We ran r2SCAN+rVV10 on NiGa2Sb3 [P4/mmm] and found that its E_form is 0.09 eV/atom.
When FeVO4 [P2_1] is calculated with r2SCAN+U, the E_form is -1.99 eV/atom. When FeVO4 (P-1) is measured, the formation enthalpy is -277.72 kcal/mol, or -2.0072 eV/atom (298 K).